Calculated properties

Within HSE06 ΔSCF on r2SCAN geometries, an O atom (of a hydroxyl; neighbours Ga at 1.91 Å (which has 4 O), In at 2.21 Å (6 O); H at 0.974 Å; 0.97 Å from the defect) at interstitial H (charge -1; as a hydroxyl; nearest metals Ga at 2.5 Å, Ga at 2.7 Å, In at 2.7 Å, Zn at 2.7 Å and Ga at 2.8 Å) in amorphous InGaZnO4 (remark: a learned potential made the glass; it may ionize in a larger cell; metals trap two of the electrons, and in HSE06 such forms are almost never as stable as charge +1; includes a lasting rearrangement of the glass; without the cell's charged background, about 0.2 eV higher per unit of positive charge) is found to have a ΔBE(O 1s) relative to the O mean in the defect-free film of 1.64 eV.
Within harmonic transition-state theory on rev-vdW-DF2, the reaction cyclo[C(CH3)CH2CH2CHCH]* → MeCpH* + H* on Sc/Si-terminated ScSi(010) (axes c < a < b) (MeCpH: 1-methylcyclopentadiene) (remark: this method missed its lab check on barriers; the program warned about an electronic state; the barrier may be too low, as DFT didn't follow the whole path) is found to have a decadic logarithm of the forward rate coefficient in s⁻¹ at 200 °C of 5.9, a decadic logarithm of the forward rate coefficient in s⁻¹ at 300 °C of 7.1 and a decadic logarithm of the forward rate coefficient in s⁻¹ at 400 °C of 7.9.
Within r2SCAN with HSE06 band edges, a Crᵢ center in α-Ga₂O₃ (space group R-3c) (best-case growth conditions for incorporation, μ_Cr = -1.13 eV with the elemental standard state as zero) (remark: a lower state may be missing; an unsure finite-size correction; not checked against measurements) is found to have an energy of formation for net charge +6 with the electron chemical potential at the VBM of -8.58 eV, an energy of formation for net charge +5 with the electron chemical potential at the VBM of -8.32 eV, an energy of formation for net charge +4 with the electron chemical potential at the VBM of -7.92 eV, an energy of formation for net charge +3 with the electron chemical potential at the VBM of -7.04 eV and a formation energy with the Fermi level at midgap of -0.08 eV.
Within r2SCAN+rVV10, one Kr atom in glassy SiO₂ (most stable site in a single supercell, center 3.05 Å from the nearest unperturbed host atom, shortest guest–host distance d(Kr–O) = 3.13 Å, static) (remark: a learned potential made the glass) is found to have a rigid-host harmonic ω_max of the guest of 90 1/cm, a harmonic wavenumber ν̃ of the 2nd highest guest mode in a rigid glass matrix of 60 1/cm and a 3rd highest harmonic frequency of the guest (host atoms fixed) of 40 1/cm.
A Bᵢ center in m-HfO₂ (charge +2, spin 1/2, about C1 symmetry, nucleus: B with 3 O at 1.44 to 1.48 Å and 3 Hf at 2.60 to 2.71 Å, part of the defect and with the most spin) was studied in PBEsol on HSE06 geometries (remark: this charge is never the stable one), where its ¹¹B Fermi contact term A_iso equals 251 MHz, its ¹¹B anisotropic hyperfine constant b (A∥ = a + 2b) equals 26.1 MHz and its atomic spin population (Voronoi partitioning) equals 0.442 electrons.
The etch step H2O2(g) → H2O (near the surface, with no covalent bond to it) + O (on its neighbour Si and the site's own Si), with the surface's Si-Si (the named bond) parted (the first reaction of H2O2 near the Si-Si back bond of (*Si)3SiF) on Si(111), with one H on each top Si atom (1.15 nm² cell) was studied in transition-state theory on HSE06-D3(BJ)//r2SCAN+rVV10 (remark: r2SCAN+rVV10 missed its lab check on barriers; another bond may react more easily), where its log10 r (r in s⁻¹ per free site) from the gas phase at 1 Torr, 25 °C equals -11.6, its log10 r (r in s⁻¹ per free site) from the gas phase at 1 Torr, 250 °C equals -5.9, its log10 r (r in s⁻¹ per free site) from the gas phase at 1 Torr, 600 °C equals -2.6, its base-10 logarithm of the forward rate constant in s⁻¹ at 25 °C, with the adsorbed state as the initial state equals -4.5 and its base-10 logarithm of the forward rate constant in s⁻¹ at 250 °C, with the adsorbed state as the initial state equals 2.4.
the F atom occupying a grain-boundary interstice in hcp Ru, asymmetric 70° boundary, (10 -6 -4 1)/(8 -6 -2 -9) (number 42 of 79 candidate sites, most stable first, ranked by a machine-learned force field, solute areal density 0.99 nm⁻²) was studied in PBEsol (remark: not checked against measurements; it moved off that site as it relaxed), where its segregation energy relative to the most stable bulk Ru site (negative = bound) equals -1.23 eV.
Within LAK on r2SCAN+rVV10 geometries, 2H-WS₂ (space group P63/mmc) with V replacing 4.17% of the W atoms (7.7×10²⁰ cm⁻³) (layered bulk crystal, periodic neutral dopants, pristine r2SCAN+rVV10 cell, no SOC) (remark: not checked against measurements) is found to have a dopant scattering strength for holes 0.67 eV from the band edge at scattering vector 0.66 Å⁻¹, as rms matrix element times cell volume of 83 eV Å³.
Within PBEsol, Al at the Σ3(111)[1-10] coherent twin boundary in fcc Ir (GB solute coverage = 1.3 atoms nm⁻²) (remark: the same calculation in r2SCAN missed its lab check) is found to have an energy change on moving the solute from its most stable bulk Ir site to the most stable segregation site (negative if bound) of -0.16 eV.
Within ωB97M-V/SMD//B3LYP-D4, the aqueous cleavage of the Si-O bond of Si(NH2)3-OSiH3 (a cluster model of silicon oxynitride) by H3PO4 (3 further explicit waters, etchant at 1 mol/L, associative path) (remark: this method missed its lab check; probably overstates the barrier, as another protonated group would leave first) is found to have an activation free energy at 25 °C (largest rise from the reactants or any earlier minimum, on or off the pathway) of 115.6 kJ mol⁻¹, a per-bond log10 TST rate (rate in s⁻¹) for 1 M etchant at T = 25 °C of -7.5 and a decimal logarithm of the second-order Eyring rate coefficient per bond in dm³ mol⁻¹ s⁻¹ at 25 °C and infinite dilution of 8.7.
an adsorbed C atom on NiSi(111) with mixed Ni–Si termination (axes b < a < c, 1.3 C atoms/nm², most stable site) was studied in rev-vdW-DF2 (remark: this method missed its lab check on pure metals), where its formation energy of adsorbed carbon from CH₄(g) with 2 H₂(g) as byproduct (negative means exothermic) equals 1.97 eV.
Li interstitial migration in 4H-SiC (space group P6₃mc) (path: the lowest for long-range travel within one plane, charge +1) was studied in r2SCAN (remark: a rival form or path lies close; not checked against measurements), where its lowest eigenvalue of the saddle-point elastic dipole tensor relative to the orientation-averaged ground state (positive for lattice expansion) equals -3.1 eV, its middle principal value of the elastic dipole difference between the transition state and the orientational average of the ground state, positive for expansion equals 4.5 eV and its largest principal value of the saddle-point elastic dipole tensor relative to the orientationally averaged ground-state dipole tensor (positive for lattice expansion) equals 5.4 eV.
Within RPBE, ruthenium substituted on the Al sublattice at the symmetric (101)[010] tilt grain boundary in θ-CuAl₂ (GB solute coverage = 1.08 atoms nm⁻²) (remark: not checked against measurements; a lower structure of the clean boundary exists) is found to have an E_seg (best site, relative to the matching site in bulk CuAl₂, negative if bound) of -0.68 eV.
Within ωB97X-D3(BJ), gaseous MoCp(NH2) (name: amido(cyclopentadienyl)molybdenum) is found to have a shortest centre–ligand Mo–C bond distance of 2.136 Å, a longest Mo(center)–C(ligand) distance of 2.328 Å, a molybdenum–nitrogen distance of 1.972 Å and a Cp–Mo–N bond angle of 166 °.
The band of the rock of CH3 bonded to Si (mixed with the antisymmetric Si-C stretch of CH3 bonded to Si; the 3rd highest in wavenumber of 3 such; 2 modes per cell) at the reacting site after the step O-H* + SiMe3(NMe2) → O-SiMe3* + HNMe2 on hydroxylated w-ZnO(0001) with a bridging OH density of 5.6 nm⁻² (A_cell = 1.1 nm²) was studied in PBEsol (remark: not checked against measurements; the slab has an unscreened polarization field; the product may have lower forms; rough, from few k-points), where its I_IR per cell (in-plane, x + y) equals 17 km/mol.
the Ru monomer on W(110) with a quarter of the first-layer atoms replaced by Ag was studied in transition-state theory on PBEsol with r2SCAN+rVV10's prefactor (remark: not checked against measurements; the added element's arrangement is assumed; the prefactor is assumed, and may be tenfold off), where its adatom-surface atom exchange rate per path at 25 °C equals 1.5e-15 s⁻¹, its adatom-surface atom exchange rate per path at 100 °C equals 5e-10 s⁻¹, its adatom-surface atom exchange rate per path at 250 °C equals 0.00096 s⁻¹ and its adatom-surface atom exchange rate per path at 400 °C equals 2.9 s⁻¹.